{"formula": "monoclinic gallia", "case": "zinc-aluminum pair (Zn_Ga–Al_Ga), charge 0, spin 1/2, on the Ga site with 4 O at a mean 1.84 Å and the Ga site with 6 O at a mean 2.00 Å, about C1 symmetry, nucleus: Ga with 4 O at 1.81 to 1.91 Å, 1.91 Å from the atom with the most spin", "xc": "HSE06", "remark": "the isotropic part lacks core polarization", "⁶⁹Ga isotropic hyperfine coupling [MHz]": -65.3, "axial hyperfine coupling constant b of ⁶⁹Ga (with A∥ = a + 2b) [MHz]": -1.14}
{"formula": "alpha-gallium(III) nitride", "case": "vacancy-lithium pair (V_N–Li_Ga), charge 0, spin 1/2, about Cs symmetry, nucleus: Ga with 4 N at 1.93 to 1.98 Å, 6.21 Å from the atom with the most spin", "xc": "DD-PBE0 on HSE06 geometries", "remark": "this charge is never the stable one; rough, as it's sensitive to the k-mesh; the isotropic part lacks core polarization", "⁶⁹Ga isotropic hyperfine coupling [MHz]": 18.9, "axial hyperfine coupling constant b of ⁶⁹Ga (with A∥ = a + 2b) [MHz]": 1.23}
{"formula": "zinc-blende gallium(III) arsenide", "sg": "No. 216", "case": "manganese substitutional on gallium (Mn_Ga), charge 0, spin 2, about C3v symmetry, nucleus: Ga with 4 As at 2.44 to 2.46 Å, 4.01 Å from the atom with the most spin, mean of 3 alike", "xc": "r2SCAN on HSE06 geometries", "remark": "the isotropic part lacks core polarization; in a test radical the isotropic part was over 25% off the all-electron value", "⁶⁹Ga isotropic hyperfine coupling [MHz]": 21.3, "axial hyperfine coupling constant b of ⁶⁹Ga (with A∥ = a + 2b) [MHz]": 0.78}